Q: What does r2SCAN give for Cu3SiO5 (Cmmm, No. 65)?
A: The average volume per atom is 11.9 A^3/atom.

Task: estimate the r2SCAN+rVV10 result for the Ba5Bi2O2(112) surface (P4/mmm, No. 123).
Answer: ionization energy 3.06 eV

Q: What does r2SCAN+U give for Ba3Fe6O6(AsO3)2(AsO4)2 (P-1, No. 2)?
A: The enthalpy of formation is -1.90 eV per atom.

Task: estimate the r2SCAN result for the NiIr(02-21) surface (R-3m, No. 166).
Answer: workfunction 5.02 eV

Q: What does DD-r2SCANH give for Al3VO7 (R3m, No. 160)?
A: The computed VBM–CBM gap is 6.36 eV.

Q: What does r2SCAN give for Cu3GaO6 (P2/m, No. 10)?
A: The enthalpy of formation is -0.91 eV per atom.

Task: estimate the r2SCAN result for Sc2Fe3Si3 (P4/nmm, No. 129).
Answer: net spin moment 0.68 Bohr magnetons per atom

Q: What does r2SCAN+U give for MgNiMnO4 (Pmma, No. 51)?
A: The calculated density is 4.68 g/cm3 and the signed distance to the hull of all other phases (positive above) is 17 meV per atom.

Task: estimate the r2SCAN+U+rVV10 result for TiTaF7 (Imma).
Answer: calculated density 4.17 g/cm3, signed distance to the hull of all other phases (positive above) 88 meV per atom and N(E_F) 0.18 per eV per atom

Task: estimate the r2SCAN result for HgSeS3 (P31) (remark: the crystal is unstable).
Answer: −ΔE_rxn for O2 uptake 3.25 eV per molecule

Task: estimate the r2SCAN result for Ba3Ru2P4 (C2/c, No. 15).
Answer: enthalpy of formation -1.10 eV per atom

Task: estimate the r2SCAN result for Li4NbV2Mo5N12 (P321, No. 150).
Answer: maximum magnetic moment on an individual atom 0.61 μB, net magnetization 0.06 T, absolute value of the spin polarization at E_F 87 % and energy by which FM order is favored over the best competing order 5 meV per magnetic atom